DFT results

- AgIn3P2Se2 (space group P-4m2, no. 115), Cd atom occupying an In lattice site (next to 4 P), 1 out of 12: r²SCAN+rVV10 ΔE_sub 0.9 eV
- BaIrIn2 (space group R3m, no. 160), Zn atom occupying an In lattice site (site 2 of 2), 1 out of 16: PBEsol ΔE_sub 0.3 eV
- 2H delafossite YCuO2, Hg atom occupying a Cu lattice site, 1 out of 8: HSE06 ΔE_sub 2.3 eV
- Sr2MgIn7 (space group P-4m2, no. 115), Zn atom occupying an In lattice site (site 2 of 5), 1 out of 28: r²SCAN+SOC ΔE_sub 0.1 eV